RaSrI₄ in R3̄m by r2SCAN+rVV10 shifted to the HSE06 gap -> RI (long-wavelength limit) 1.93, electronic dielectric constant 3.73, n at 589 nm 1.99, optical birefringence (λ → ∞) 0.001, Δn at 589 nm 0.002, V-number 24
YAuZn₃ in P2₁/m by r2SCAN -> DOS at E_F with SOC 0.38 per eV per atom
Ti₂Fe₃Sn in P6₃/mmc by r2SCAN -> Ti 3d electron count per atom (filled states) 2.9, titanium 3d band centre (filled states only, Fermi level at zero) -1.80 eV, Fe 3d electron count per atom (filled states) 6.8, iron 3d band centre (filled states only, Fermi level at zero) -2.59 eV, Sn 5s electron count per atom (filled states) 1.4, tin 5s band centre (filled states only, Fermi level at zero) -8.77 eV
MgRhGa in P6̄m2 by r2SCAN -> volume-normalized absorption cross section of a small nanosphere in water (400–700 nm) 15 μm²/μm³, volume-normalized absorption cross section of a small nanosphere in water (700–1350 nm) 4.5 μm²/μm³
Sc₃HfZr in C2/m by r2SCAN -> CIE 1976 lightness 79, a* coordinate in CIELAB color space 0.00, yellowness (b*) 1, C* value in CIELAB color space 1
Nb₈Co₂PdSb₄ in I4̄2m by r2SCAN -> Co-site μ_spin magnitude (incl. SOC) 1.14 μ_B
RuW₂Se₄ in P1̄ by r2SCAN -> second-order elastic constant C24 1.5 GPa, second-order elastic constant C25 1.2 GPa, second-order elastic constant C26 -6.9 GPa, second-order elastic constant C34 -11.6 GPa, second-order elastic constant C35 4.0 GPa, second-order elastic constant C36 1.2 GPa
Sc₃InP in Pm3̄m by r2SCAN -> λ_dip (reflectance) 450 nm, reflectance at the dip 36 %
AgAlSiTe₄ in I4̄ by r2SCAN+rVV10 -> electron effective mass in the ab plane 0.59 mₑ, electron effective mass m_e* along the c direction 0.36 mₑ
MoRhSi in Pnma by r2SCAN -> ω_p 1.57 eV, root-mean-square Fermi velocity 2.33 ×10⁵ m/s, ρ·λ 49.2 ×10⁻¹⁶ Ω m², minimum unscreened plasma frequency 1.33 eV, maximum Drude plasma frequency 1.94 eV, product of resistivity and electron mean free path along the most favourable axis 34.7 ×10⁻¹⁶ Ω m²
Sr₂YPdO₆ in Fm3̄m by r2SCAN -> E_f -2.3 eV/atom
C₄H₈AgNO₄S₂ in P2₁/c by r2SCAN+rVV10 -> DOS effective mass m_d* of the conduction band 11 mₑ, 300 K effective density of conduction-band states N_C 9e+20 per cm³, splitting between the lowest and second-lowest conduction bands 0.00 eV, hole effective mass 4.2 mₑ, valence band DOS mass 4.8 mₑ, hole effective density of states (Nv) at 300 K 2.7e+20 per cm³
KPbLaBr₆ in P3̄1c by r2SCAN+rVV10 -> average Bader charge of K 0.86 e, average Bader charge of Pb 1.22 e, average Bader charge of La 2.02 e, average Bader charge of Br -0.68 e
CsTl₂ScF₆ in P2₁/c by r2SCAN -> principal component of the electric field gradient at the scandium site 1.31 ×10²¹ V/m², η_Q(Sc) 0.64, magnitude of the Sc quadrupole coupling constant 6.97 MHz, highest Sc NQR frequency 1.43 MHz
SrAl in R3̄m by r2SCAN+rVV10 -> CIE 1976 lightness 78, a* coordinate in CIELAB color space 5, yellowness (b*) 9, C* value in CIELAB color space 11
Ba₂LaAsO₆ in Fm3̄m by r2SCAN -> Bader volume averaged over Ba sites 22.9 Å³, Bader volume averaged over La sites 17.0 Å³, Bader volume averaged over As sites 6.0 Å³, Bader volume averaged over O sites 13.3 Å³